Simulation summary

Q: What does r2SCAN meta-GGA give for extra O atom at an interstitial site near the amorphous HfO₂/amorphous InGa₃Zn₂O₈ interface (a-HfO₂, 0.1 Å from interface 2, neighbours 1 Hf + 2 O at q = +2, 2 Hf + 1 In at q = -2) (remark: one site in one model; not converged with the cell's size; the same calculation in HSE06 missed its lab check)?
A: The effective correlation energy U (charge -1) is -0.36 eV.

Task: estimate the one-shot HSE06 on r2SCAN+rVV10 orbitals and geometries result for a free-standing (111) film of 5 cation layers cut from polar orthorhombic (Pca21) HfO2 (polar axis c, with 1 × (O²⁻ added on the positive face and O²⁻ taken off on the negative face) per 45 Å² cell) (remark: not checked against measurements; includes the effect of the field from its faces' net charge).
Answer: energy change from the bare film (per pair of charges put on the faces, negative if favorable) 0.366 eV